Calculated properties

Task: estimate the ωB97M(2)//PBE0-D3(BJ) result for the gas-phase reaction Sn(nPr)Cl3 → SnHCl3 + propene (remark: not checked against measurements).
Answer: ΔH‡ (298 K), one step 292.2 kJ mol⁻¹

Q: What does r²SCAN give for an O atom (bonded to 2 Ga and 1 Zn; 3.14 Å from the defect) at interstitial H (charge -1; as a hydroxyl; nearest metals Zn at 2.3 Å, In at 2.4 Å, Zn at 2.4 Å, Zn at 2.5 Å and Zn at 2.8 Å) in InGaZnO$_{4}$ in the amorphous phase (remark: not checked against measurements; a learned potential made the glass; it may ionize in a larger cell; metals trap two of the electrons, and in HSE06 such forms are almost never as stable as charge +1; includes a lasting rearrangement of the glass; without the cell's charged background, about 0.2 eV higher per unit of positive charge; with the core hole its sign may differ)?
A: The initial-state O 1s core-level binding energy shift relative to the O average in the defect-free film is 0.11 eV and the initial-state chemical shift of the O 1s XPS binding energy from the same atom's defect-free value is 0.03 eV.

Task: estimate the r²SCAN result for one impact of a neutral 6.8 eV Xe atom on uncovered Pt(111) substrate (incident at 30° from the normal, on a line that passes 0.41 Å from Pt at the top and 0.81 Å from Pt 2.3 Å below the top, slab at 0 K, at the moment of the greatest force on the projectile) (remark: not checked against measurements; one trajectory, not a mean).
Answer: potential energy V (zero for the slab at rest with the projectile far away) 4.33 eV

Q: What does transition-state theory on r²SCAN+rVV10 give for the reaction Mo(MeCp)(CO)2(NO) → Mo(MeCp)(CO)(NO)* + CO (Mo(MeCp)(CO)2(NO) = dicarbonyl(methylcyclopentadienyl)(nitrosyl)molybdenum) at a full inhibitor layer of acetylacetone (enol) (bound by Hacac + NH2* → C5H7O2* + NH3; 3.4 per nm²) on amorphous Si$_{3}$N$_{4}$ with surface densities of 4.3 NH$_{2}$ and 4.3 NH per nm² (surface cell area 1.16 nm², p = 10 Pa) (remark: not checked against measurements; from a constrained structure, not a true saddle; its edge-sharing tetrahedra may be unusually reactive; one patch of a glass that a learned potential made; the final products' energy is unknown; the slab has a lower form; with estimated vibrations)?
A: The log10 of the site-normalized net reaction rate in s⁻¹ at 150 °C, with competing channels neglected is -51.6, the log10 of the site-normalized net reaction rate in s⁻¹ at 250 °C, with competing channels neglected is -42.0 and the log10 of the site-normalized net reaction rate in s⁻¹ at 350 °C, with competing channels neglected is -35.5.